First-principles data

We ran DD-RSH-CAM on S on N's site in β-Si3N4 (P63/m) (on the 2c site with 3 Si neighbours at a mean 1.73 Å) and found that its distance from the S atom to its nearest neighbour, Si (charge +1) is 2.11 Å, its displacement of the S atom from the lattice site (charge +1) is 0.01 Å, its distance from the S atom to its nearest neighbour, Si (charge -1) is 2.04 Å and its displacement of the S atom from the lattice site (charge -1) is 0.22 Å.

When oxygen-site sulfur (S_{O}) in sinoite (disilicon dinitride oxide) is calculated with HSE06, the distance from the S atom to its nearest neighbour, Si (charge +1) is 2.16 Å, the displacement of the S atom from the lattice site (charge +1) is 0.81 Å, the distance from the S atom to its nearest neighbour, Si (charge 0) is 2.09 Å, the displacement of the S atom from the lattice site (charge 0) is 0.75 Å, the distance from the S atom to its nearest neighbour, Si (charge -2) is 2.18 Å and the displacement of the S atom from the lattice site (charge -2) is 1.67 Å.